crystal & space group & system & theory & remark & result \\
\hline
CaMgCu & #57 & (1 0 0) facet, 17.1 Å slab & DFT-LDA & doubtful: it includes the strain energy of another functional's geometry & γ_surf 0.74 J/m^2 \\
Mn2Cl2BrI & #8 & - & optB88-vdW & - & maximum site-projected spin moment 4.587 μB \\
Sc4HfAl2 & #166 & (0001) facet, 7.3 Å slab & MS1 & - & D(E) averaged from about 0.2 eV below to about 0.2 eV above EF 1.454 states/eV per atom \\
AgFeRh4AlGa & #119 & - & PET-OMat-S (machine-learned potential) & - & bulk modulus K 182 GPa \\
MgTa3Fe8 & #156 & neutral V_Fe defect (site 2 of 4), relative to the pure elements, supercell of 36 atoms & PET-OMat-S (machine-learned potential) & - & formation energy 2.15 eV \\
HfZrAs2S2 & C2 & neutral H interstitial, 30-atom cell & hybrid DFT (HSE06) & - & D(E) averaged from about 0.4 eV below to about 0.4 eV above EF 0.102 states/eV per atom \\
enargite Cu3AsS4 & - & Te_Cu defect (site 2 of 2), substitution level 1/12 & rev-vdW-DF2 & doubtful: it includes the strain energy of another functional's geometry & substitution energy 1.98 eV \\
AgHgSI & #51 & - & MS2 & doubtful: it includes the strain energy of another functional's geometry & enthalpy of formation -0.22 eV per atom \\
TaVFe2P2 & #31 & - & DFT (r2SCAN) & - & enthalpy of formation -0.71 eV per atom \\
HfCuGaAl & #47 & neutral Cu_Al defect, 32-atom supercell & hybrid DFT (HSE06) & - & D(E) averaged from about 0.4 eV below to about 0.4 eV above EF 0.288 states/eV per atom \\
TiGeO4 & #18 & neutral V_O defect (next to 1 Ge and 2 Ti), 24-atom supercell & hybrid DFT (HSE06) & - & avg. 1NN radial relaxation around the defect (+ outward, − inward) -0.069 Å; displacement d_max of the most displaced host atom 0.641 Å \\
Nb5Ru & #123 & (1 1 0) facet, 9.1 Å slab & DFT (r2SCAN) & - & D(E) averaged from about 0.2 eV below to about 0.2 eV above EF 1.088 states/eV per atom \\
YPd6Ga4 & #187 & Cd_Ga defect (9-fold site), substitution level 1/12 & vdW-DF3-opt1 & - & D(E) averaged from about 0.4 eV below to about 0.4 eV above EF 0.405 states/eV per atom \\
CuAl5 & #164 & Ag_Cu defect, substitution level 1/4 & DFT (r2SCAN) & - & lattice constant a 2.824 Å; c-axis lattice parameter 13.30 Å; mean dopant-site bond length (CN = 12) 2.747 Å; lattice volume change on a per-atom basis 1.685 % \\
Mg3Zr2TaZn3Sn3 & #2 & - & hybrid DFT (HSE06) & - & D(E) averaged from about 0.4 eV below to about 0.4 eV above EF 0.350 states/eV per atom; enthalpy of mixing ΔH_mix from the Pmmm end members MgZrZnSn and MgTaZnSn 3.456 meV/atom \\
MoAl & Fd-3m & - & EAM (force field) & - & volume per atom 17.1 Å^3/atom \\
Ag2GeS2Se & #36 & - & hybrid DFT (HSE06) & - & lattice constant a 12.01 Å; b 7.147 Å; c-axis lattice parameter 6.650 Å; ρ 5.020 g/cm3; average nearest-neighbor distance ⟨dNN⟩ 2.338 Å; average nearest-neighbor distance around Se (CN = 4) 2.588 Å \\
LuNbSi & P4/nmm & - & HSE03 & - & theoretical energy gap 0.00 eV \\
Ba2MgAu4Ge3 & #21 & As_Ge defect (5-fold site), substitution level 1/9 & optB88-vdW & doubtful: it includes the strain energy of another functional's geometry & substitution energy -0.27 eV \\
La3Ni & Pnma & (100) surface, 10.5 Å film & DFT (r2SCAN) & - & average nearest-neighbor distance ⟨dNN⟩ 2.765 Å; distance between the top and bottom atomic planes of the slab 9.615 Å; minimum interatomic distance 2.577 Å \\
KTaN2 & #122 & C_N defect, substitution level 1/16 & MACE-MPA-0 (machine-learned potential) & - & substitution energy 2.93 eV \\
Cu8Sb & #139 & neutral H_i defect, 27-atom supercell & r2SCAN+SOC & - & D(E) averaged from about 0.4 eV below to about 0.4 eV above EF 0.287 states/eV per atom \\
HfZrV4 & #216 & neutral v_V defect, 24-atom supercell & r2SCAN+SOC & - & D(E) averaged from about 0.4 eV below to about 0.4 eV above EF 1.687 states/eV per atom \\
PdNi2S4 & #141 & Co_Ni defect, substitution level 1/8 & DFT (PBEsol) & - & lattice constant a 6.732 Å; c-axis lattice parameter 9.522 Å; mean dopant-site bond length (CN = 6) 2.221 Å; lattice volume change on a per-atom basis -0.508 % \\
YRu4P2 & #136 & (0 0 1) facet, 9.4 Å slab & DFT (PBEsol) & - & vacuum work function 4.32 eV \\
c-In2O3 & - & Lu_In defect (site 1 of 2), substitution level 1/16 & MS0 & doubtful: it includes the strain energy of another functional's geometry & substitution energy -4.73 eV \\
PdZrAs2 & P4/nmm & (100) surface, 5.8 Å film & r2SCAN+D3(BJ) & - & γ_surf 1.65 J/m^2 \\
trigonal Li2ZrF6 & - & (11-20) facet, 10.0 Å slab & PET-MAD-S 1.6 (machine-learned potential) & - & γ_surf 0.75 J/m^2 \\
RbSbTe2 & #160 & (11-20) facet, 8.9 Å slab & DFT (r2SCAN) & - & theoretical minimum direct band gap 1.530 eV \\
SrMg2As2 & #164 & (10-11) facet, 16.9 Å slab & hybrid DFT (HSE06) & - & electron affinity χ 2.11 eV \\
TiZn6 & #166 & (0001) facet, 13.8 Å slab & DFT (PBEsol) & - & γ_surf 1.20 J/m^2 \\
Ni6ZnAl8 & R-3 & Cd substituting for Al (11-fold site), 1 in 16 & DFT-LDA & - & D(E) averaged from about 0.4 eV below to about 0.4 eV above EF 0.354 states/eV per atom \\